First-principles data

tetragonal AlSr3O4F in I4/mcm, No. 140 (at 300 K) was studied in DFT-r2SCAN, where its lattice thermal conductivity along the a axis within a single 100 nm grain equals 1.8 W/(m K), its κL along b in a single 100 nm grain equals 1.8 W/(m K) and its intragrain lattice thermal conductivity along c for a grain size of 100 nm equals 1.5 W/(m K).